Computed values

At the r²SCAN level, an O atom (bonded to 1 Ga and 2 Zn; 3.03 Å from the defect) at an O vacancy holding one H (charge +1; as H on metal; the missing O was bonded to 1 In, 1 Ga and 2 Zn; nearest metals Ga at 1.8 Å, Zn at 2.2 Å, In at 2.5 Å, Zn at 2.9 Å and Ga at 3.2 Å) in amorphous In-Ga-Zn oxide (In:Ga:Zn = 1:1:2) (remark: not checked against measurements; a learned potential made the glass; without the cell's charged background, about 0.2 eV higher per unit of positive charge; with the core hole its sign may differ) shows a ΔE_B(O 1s, initial state) with respect to the pristine-film O average of -0.17 eV and an O 1s binding energy shift in the initial-state approximation, relative to the same atom without the defect of 0.11 eV.
At the r²SCAN level, an O atom (bonded to 3 In and 1 Ga; 2.67 Å from the defect) at an O vacancy with one H 3.6 Å away (charge -1; as H on metal; the missing O was bonded to 3 In and 1 Ga; the metals nearest to the vacant site are Ga at 1.3 Å, In at 1.7 Å, In at 2.6 Å, In at 2.6 Å and In at 3.7 Å) in amorphous In-Ga-O with In:Ga = 3:1 (remark: not checked against measurements; a learned potential made the glass; metals trap two of the electrons, and in HSE06 such forms are almost never as stable as charge +1; without the cell's charged background, about 0.2 eV higher per unit of positive charge; with the core hole its sign may differ) shows a ΔE_B(O 1s, initial state) with respect to the pristine-film O average of 0.27 eV and an O 1s binding energy shift in the initial-state approximation, relative to the same atom without the defect of 0.07 eV.
At the r²SCAN level, an O atom (bonded to 1 Ga and 2 Zn; 3.61 Å from the defect) at an O vacancy (charge 0; the missing O was bonded to 1 Ga and 3 Zn; nearest metals Ga at 1.4 Å, Zn at 1.7 Å, Zn at 2.0 Å, Zn at 2.3 Å and Zn at 3.4 Å) in amorphous Ga-Zn-O with Ga:Zn = 1:5 (remark: not checked against measurements; a learned potential made the glass; with the core hole its sign may differ) shows a ΔE_B(O 1s, initial state) with respect to the pristine-film O average of -0.13 eV and an O 1s binding energy shift in the initial-state approximation, relative to the same atom without the defect of 0.05 eV.
According to r²SCAN, an O atom (bonded to 3 In; to 3 In and 1 Zn without the defect; 2.76 Å from the defect) at an O vacancy holding two H (charge 0; as two H on metals; the missing O was bonded to 1 In, 1 Ga and 2 Zn; nearest metals Ga at 1.6 Å, Zn at 1.9 Å, In at 2.5 Å, Zn at 2.7 Å and Zn at 3.4 Å) in amorphous multicomponent oxide with In, Ga and Zn cations in a mole ratio of 4:2:3 (remark: not checked against measurements; a learned potential made the glass; with the core hole its sign may differ) has a ΔE_B(O 1s, initial state) with respect to the pristine-film O average of -0.17 eV and an O 1s binding energy shift in the initial-state approximation, relative to the same atom without the defect of -0.20 eV.
At the r²SCAN level, an O atom (bonded to 3 In and 1 Ga; 3.84 Å from the defect) at interstitial H (charge -1; as a hydroxyl; nearest metals In at 2.7 Å, In at 2.8 Å, In at 2.8 Å, In at 3.0 Å and In at 3.0 Å) in amorphous multicomponent oxide with In, Ga and Zn cations in a mole ratio of 10:1:1 (remark: not checked against measurements; a learned potential made the glass; metals trap two of the electrons, and in HSE06 such forms are almost never as stable as charge +1; includes a lasting rearrangement of the glass; without the cell's charged background, about 0.2 eV higher per unit of positive charge; with the core hole its sign may differ) shows a ΔE_B(O 1s, initial state) with respect to the pristine-film O average of 0.29 eV and an O 1s binding energy shift in the initial-state approximation, relative to the same atom without the defect of -0.01 eV.
According to r²SCAN, an O atom (bonded to 1 In, 1 Ga and 2 Zn; 3.11 Å from the defect) at interstitial H (charge -1; as H on metal; nearest metals Ga at 1.6 Å, In at 1.9 Å, Zn at 2.7 Å, Zn at 3.0 Å and Ga at 3.2 Å) in amorphous multicomponent oxide with In, Ga and Zn cations in a mole ratio of 2:1:3 (remark: not checked against measurements; a learned potential made the glass; usually not the lowest form at this charge; without the cell's charged background, about 0.2 eV higher per unit of positive charge; with the core hole its sign may differ) has a ΔE_B(O 1s, initial state) with respect to the pristine-film O average of 0.07 eV and an O 1s binding energy shift in the initial-state approximation, relative to the same atom without the defect of -0.25 eV.
According to r²SCAN, an O atom (bonded to 1 Ga and 2 Zn; 3.78 Å from the defect) at an O vacancy (charge 0; the missing O was bonded to 2 Ga and 1 Zn; nearest metals Zn at 1.5 Å, Ga at 1.6 Å, Ga at 2.5 Å, Zn at 3.0 Å and Ga at 3.3 Å) in amorphous Ga-Zn-O with Ga:Zn = 1:1 (remark: not checked against measurements; a learned potential made the glass; with the core hole its sign may differ) has a ΔE_B(O 1s, initial state) with respect to the pristine-film O average of -0.54 eV and an O 1s binding energy shift in the initial-state approximation, relative to the same atom without the defect of -0.14 eV.
According to r²SCAN, an O atom (bonded to 3 Ga; 2.81 Å from the defect) at an O vacancy holding one H (charge -1; as H on metal; the missing O was bonded to 3 Ga; nearest metals Ga at 1.9 Å, Ga at 1.9 Å, Ga at 2.0 Å, Ga at 2.6 Å and Ga at 3.2 Å) in glassy Ga2O3 (remark: not checked against measurements; a learned potential made the glass; metals trap two of the electrons; without the cell's charged background, about 0.2 eV higher per unit of positive charge; with the core hole its sign may differ) has a ΔE_B(O 1s, initial state) with respect to the pristine-film O average of 0.11 eV and an O 1s binding energy shift in the initial-state approximation, relative to the same atom without the defect of -0.40 eV.
According to r²SCAN, an O atom (bonded to 3 Ga and 1 Zn; 2.94 Å from the defect) at interstitial H (charge +1; as a hydroxyl; nearest metals Zn at 2.4 Å, Ga at 2.4 Å, Ga at 2.5 Å, Zn at 2.6 Å and Ga at 2.7 Å) in amorphous Ga-Zn-O with Ga:Zn = 2:1 (remark: not checked against measurements; a learned potential made the glass; without the cell's charged background, about 0.2 eV higher per unit of positive charge; with the core hole its sign may differ) has a ΔE_B(O 1s, initial state) with respect to the pristine-film O average of 0.50 eV and an O 1s binding energy shift in the initial-state approximation, relative to the same atom without the defect of 0.23 eV.
According to r²SCAN, an O atom (bonded to 3 In and 1 Zn; 3.80 Å from the defect) at an O vacancy with one H 3.7 Å away (charge +1; as H on metal; the missing O was bonded to 3 In and 1 Zn; the metals nearest to the vacant site are Zn at 1.6 Å, In at 2.1 Å, In at 2.6 Å, Zn at 3.0 Å and In at 3.0 Å) in amorphous multicomponent oxide with In, Ga and Zn cations in a mole ratio of 5:1:3 (remark: not checked against measurements; a learned potential made the glass; without the cell's charged background, about 0.2 eV higher per unit of positive charge; with the core hole its sign may differ) has a ΔE_B(O 1s, initial state) with respect to the pristine-film O average of -0.32 eV and an O 1s binding energy shift in the initial-state approximation, relative to the same atom without the defect of -0.17 eV.
According to r²SCAN, an O atom (bonded to 2 In and 1 Ga; 2.86 Å from the defect) at an O vacancy (charge +2; the missing O was bonded to 3 In and 1 Zn; nearest metals Zn at 2.1 Å, In at 2.3 Å, In at 2.4 Å, In at 2.6 Å and Ga at 3.8 Å) in amorphous In-Ga-Zn oxide (In:Ga:Zn = 3:1:1) (remark: not checked against measurements; a learned potential made the glass; without the cell's charged background, about 0.2 eV higher per unit of positive charge; with the core hole its sign may differ) has a ΔE_B(O 1s, initial state) with respect to the pristine-film O average of 0.02 eV and an O 1s binding energy shift in the initial-state approximation, relative to the same atom without the defect of 0.21 eV.
At the r²SCAN level, an O atom (bonded to 3 Ga; to 2 Ga without the defect; 3.55 Å from the defect) at an O vacancy (charge +2; the missing O was bonded to 3 Ga; nearest metals Ga at 1.4 Å, Ga at 2.2 Å, Ga at 2.4 Å, Ga at 3.4 Å and Ga at 3.5 Å) in amorphous In-Ga oxide (In:Ga = 1:5) (remark: not checked against measurements; a learned potential made the glass; the structure isn't a minimum in HSE06; includes a lasting rearrangement of the glass; without the cell's charged background, about 0.2 eV higher per unit of positive charge; with the core hole its sign may differ) shows a ΔE_B(O 1s, initial state) with respect to the pristine-film O average of 0.26 eV and an O 1s binding energy shift in the initial-state approximation, relative to the same atom without the defect of 1.28 eV.
At the r²SCAN level, an O atom (bonded to 2 Ga and 1 Zn; 3.61 Å from the defect) at an O vacancy holding one H (charge +1; as H on metal; the missing O was bonded to 1 Ga and 3 Zn; nearest metals Ga at 1.8 Å, Zn at 2.3 Å, Zn at 2.4 Å, Zn at 2.5 Å and Zn at 3.6 Å) in amorphous Ga-Zn-O with Ga:Zn = 1:2 (remark: not checked against measurements; a learned potential made the glass; without the cell's charged background, about 0.2 eV higher per unit of positive charge; with the core hole its sign may differ) shows a ΔE_B(O 1s, initial state) with respect to the pristine-film O average of 0.13 eV and an O 1s binding energy shift in the initial-state approximation, relative to the same atom without the defect of 0.03 eV.
According to r²SCAN, an O atom (bonded to 2 Ga and 1 Zn; to 2 Ga without the defect; 3.93 Å from the defect) at an O vacancy with one H 2.5 Å away (charge +1; as H on metal; the missing O was bonded to 3 Ga; the metals nearest to the vacant site are Ga at 1.8 Å, Ga at 2.2 Å, Ga at 2.3 Å, Zn at 2.8 Å and Ga at 3.1 Å) in amorphous multicomponent oxide with In, Ga and Zn cations in a mole ratio of 1:4:1 (remark: not checked against measurements; a learned potential made the glass; without the cell's charged background, about 0.2 eV higher per unit of positive charge; with the core hole its sign may differ) has a ΔE_B(O 1s, initial state) with respect to the pristine-film O average of -0.18 eV and an O 1s binding energy shift in the initial-state approximation, relative to the same atom without the defect of 0.24 eV.
At the r²SCAN level, an O atom (bonded to 2 In and 2 Zn; 3.43 Å from the defect) at an O vacancy holding one H (charge -1; as H on metal; the missing O was bonded to 1 In and 2 Zn; nearest metals Zn at 1.6 Å, Zn at 1.8 Å, In at 1.8 Å, In at 2.8 Å and Zn at 2.8 Å) in amorphous multicomponent oxide with In, Ga and Zn cations in a mole ratio of 1:1:4 (remark: not checked against measurements; a learned potential made the glass; metals trap two of the electrons, and in HSE06 such forms are almost never as stable as charge +1; without the cell's charged background, about 0.2 eV higher per unit of positive charge; with the core hole its sign may differ) shows a ΔE_B(O 1s, initial state) with respect to the pristine-film O average of -0.38 eV and an O 1s binding energy shift in the initial-state approximation, relative to the same atom without the defect of -0.03 eV.
According to r²SCAN, an O atom (bonded to 4 In; to 3 In without the defect; 3.80 Å from the defect) at an O vacancy with one H 2.6 Å away (charge -1; as H on metal; the missing O was bonded to 3 In and 1 Ga; the metals nearest to the vacant site are In at 1.7 Å, Ga at 2.2 Å, In at 2.2 Å, Ga at 2.5 Å and Ga at 3.5 Å) in amorphous In-Ga oxide (In:Ga = 2:1) (remark: not checked against measurements; a learned potential made the glass; metals trap two of the electrons, and in HSE06 such forms are almost never as stable as charge +1; without the cell's charged background, about 0.2 eV higher per unit of positive charge; with the core hole its sign may differ) has a ΔE_B(O 1s, initial state) with respect to the pristine-film O average of -0.24 eV and an O 1s binding energy shift in the initial-state approximation, relative to the same atom without the defect of 0.36 eV.
At the r²SCAN level, an O atom (bonded to 2 Ga and 1 Zn; 3.02 Å from the defect) at an O vacancy (charge 0; the missing O was bonded to 1 Ga and 3 Zn; nearest metals Zn at 1.2 Å, Ga at 1.4 Å, Zn at 3.0 Å, Zn at 3.2 Å and Ga at 3.2 Å) in amorphous multicomponent oxide with In, Ga and Zn cations in a mole ratio of 1:3:2 (remark: not checked against measurements; a learned potential made the glass; includes a lasting rearrangement of the glass; with the core hole its sign may differ) shows a ΔE_B(O 1s, initial state) with respect to the pristine-film O average of -1.08 eV and an O 1s binding energy shift in the initial-state approximation, relative to the same atom without the defect of -0.48 eV.
At the r²SCAN level, an O atom (bonded to 1 Ga and 2 Zn; 3.83 Å from the defect) at an O vacancy (charge +2; the missing O was bonded to 1 In and 2 Ga; nearest metals In at 1.9 Å, Ga at 2.5 Å, Ga at 2.6 Å, Ga at 3.0 Å and Ga at 3.3 Å) in amorphous multicomponent oxide with In, Ga and Zn cations in a mole ratio of 2:3:1 (remark: not checked against measurements; a learned potential made the glass; without the cell's charged background, about 0.2 eV higher per unit of positive charge; with the core hole its sign may differ) shows a ΔE_B(O 1s, initial state) with respect to the pristine-film O average of -0.28 eV and an O 1s binding energy shift in the initial-state approximation, relative to the same atom without the defect of 0.17 eV.
According to r²SCAN, an O atom (bonded to 1 In, 1 Ga and 2 Zn; 2.41 Å from the defect) at an O vacancy with one H 2.7 Å away (charge -1; as H on metal; the missing O was bonded to 2 In and 2 Zn; the metals nearest to the vacant site are In at 1.7 Å, Zn at 1.9 Å, In at 2.0 Å, Zn at 2.7 Å and Ga at 3.6 Å) in amorphous In-Ga-Zn oxide (In:Ga:Zn = 5:1:6) (remark: not checked against measurements; a learned potential made the glass; it may ionize in a larger cell; metals trap two of the electrons, and in HSE06 such forms are almost never as stable as charge +1; without the cell's charged background, about 0.2 eV higher per unit of positive charge; with the core hole its sign may differ) has a ΔE_B(O 1s, initial state) with respect to the pristine-film O average of 0.12 eV and an O 1s binding energy shift in the initial-state approximation, relative to the same atom without the defect of -0.07 eV.
At the r²SCAN level, an O atom (bonded to 2 In and 2 Zn; to 2 In and 1 Zn without the defect; 2.73 Å from the defect) at an O vacancy with one H 3.0 Å away (charge -1; as H on metal; the missing O was bonded to 1 In, 1 Ga and 1 Zn; the metals nearest to the vacant site are Zn at 1.6 Å, In at 2.0 Å, Ga at 2.5 Å, Zn at 3.1 Å and Zn at 3.5 Å) in amorphous InGaZnO4 quenched at 270 K/ps (remark: not checked against measurements; a learned potential made the glass; it may ionize in a larger cell; metals trap two of the electrons, and in HSE06 such forms are almost never as stable as charge +1; includes a lasting rearrangement of the glass; without the cell's charged background, about 0.2 eV higher per unit of positive charge; with the core hole its sign may differ) shows a ΔE_B(O 1s, initial state) with respect to the pristine-film O average of 0.11 eV and an O 1s binding energy shift in the initial-state approximation, relative to the same atom without the defect of 0.31 eV.
At the r²SCAN level, an O atom (bonded to 2 In and 2 Zn; 3.06 Å from the defect) at an O vacancy holding one H (charge +1; as H on metal; the missing O was bonded to 3 In; nearest metals In at 2.0 Å, In at 2.3 Å, In at 3.4 Å, In at 3.6 Å and In at 3.8 Å) in amorphous In-Zn oxide (In:Zn = 2:1) (remark: not checked against measurements; a learned potential made the glass; without the cell's charged background, about 0.2 eV higher per unit of positive charge; with the core hole its sign may differ) shows a ΔE_B(O 1s, initial state) with respect to the pristine-film O average of 0.35 eV and an O 1s binding energy shift in the initial-state approximation, relative to the same atom without the defect of 0.00 eV.
According to r²SCAN, an O vacancy holding one H (charge +1) in amorphous In-Ga-O with In:Ga = 1:1 (remark: not checked against measurements; a learned potential made the glass; without the cell's charged background, about 0.2 eV higher per unit of positive charge; with the core hole its sign may differ; some sites aren't minima in HSE06; some sites include a lasting rearrangement of the glass) has an O 1s core-level shift ΔE_B in the initial-state approximation, averaged over all O within 4 Å of the defect and referenced to those atoms without the defect (mean value for 24 sites) of 0.11 eV, an initial-state O 1s core-electron binding energy shift (ΔCEBE) from the same atoms in the defect-free host, averaged over O within 4 Å of the defect, minimum of 24 sites sampled of -0.06 eV and an initial-state O 1s ⟨E_B(with defect) − E_B(without defect)⟩ over the same O atoms within 4 Å of the defect (maximum of 24 sites) of 0.28 eV.
According to r²SCAN, an O atom (bonded to 2 In and 2 Ga; to 1 In and 2 Ga without the defect; 2.71 Å from the defect) at interstitial H (charge -1; as H on metal; nearest metals In at 1.8 Å, In at 1.9 Å, Ga at 2.9 Å, Ga at 3.0 Å and Ga at 3.1 Å) in amorphous multicomponent oxide with In, Ga and Zn cations in a mole ratio of 3:2:1 (remark: not checked against measurements; a learned potential made the glass; usually not the lowest form at this charge; includes a lasting rearrangement of the glass; without the cell's charged background, about 0.2 eV higher per unit of positive charge; with the core hole its sign may differ) has a ΔE_B(O 1s, initial state) with respect to the pristine-film O average of -0.20 eV and an O 1s binding energy shift in the initial-state approximation, relative to the same atom without the defect of 0.33 eV.
According to r²SCAN, an O atom (neighbours Zn at 1.88 Å (which has 3 O), Zn at 2.03 Å (4 O), Zn at 2.03 Å (5 O), In at 2.15 Å (6 O)) in amorphous In-Zn-O with In:Zn = 1:5 (pristine, quenched model 6) (remark: not checked against measurements; a learned potential made the glass) has a ΔE_B(O 1s, initial state) with respect to the pristine-film O average of -0.09 eV.